At the DFT (PBE) level, Mg2HgZn2Te5 (space group R3m) shows a lowest optical-branch frequency at the BZ center (negative for an imaginary mode) of 16.78 1/cm. According to DFT (r2SCAN), a hexagonal SnNi₃(0001) slab (8.4 Å thick film) (remark: doubtful: it includes the strain energy of another functional's geometry) has a surface energy per unit area of 1.54 J m⁻². At the DFT (PBEsol) level, a zinc-blende GaSb(110) slab (6.5 Å thick film) shows a mean distance to the closest neighbouring atom of 2.645 Å, a z_max − z_min of the slab's atomic positions of 4.851 Å and a shortest interatomic distance of 2.637 Å. According to revPBE+D3(BJ), the (0001) surface of hexagonal diamond Sn (space group P63/mmc) (7.6 Å film, hydrogen-capped) has an EA of 4.10 eV.